Calculated properties

| Compound | System | Functional | Remark | Electron energy at the peak of the ionization cross section [eV] |
|---|---|---|---|---|
| gaseous AsOF3 | name: trifluorooxoarsenic | binary-encounter-Bethe (BEB) theory on G0W0 levels//ωB97X-D3(BJ) | not checked against measurements | 109 |
| gaseous AlHEt | name: ethylhydridoaluminium | binary-encounter-Bethe (BEB) theory on G0W0 levels//ωB97X-D3(BJ) | not checked against measurements | 61 |
| gaseous SiMe2(SiMe3) | name: dimethyl(trimethylsilyl)silicon | binary-encounter-Bethe (BEB) theory on G0W0 levels//ωB97X-D3(BJ) | not checked against measurements | 65 |
| gaseous PH2 | name: phosphorus dihydride | binary-encounter-Bethe (BEB) theory on G0W0 levels//ωB97X-D3(BJ) | not checked against measurements | 58 |
| gaseous In(OAc)3 | name: tris(acetato)indium | binary-encounter-Bethe (BEB) theory on G0W0 levels//ωB97X-D3(BJ) | not checked against measurements | 90 |
| gaseous C2F5CH2OH | name: 2,2,3,3,3-pentafluoro-1-propanol | binary-encounter-Bethe (BEB) theory on G0W0 levels//ωB97X-D3(BJ) | not checked against measurements | 110 |
| gaseous BMe(NH2) | name: amido(methyl)boron | binary-encounter-Bethe (BEB) theory on G0W0 levels//ωB97X-D3(BJ) | not checked against measurements | 70 |
| gaseous AlMe2(dmae) | name: (2-dimethylaminoethoxo)dimethylaluminium | binary-encounter-Bethe (BEB) theory on G0W0 levels//ωB97X-D3(BJ) | not checked against measurements | 74 |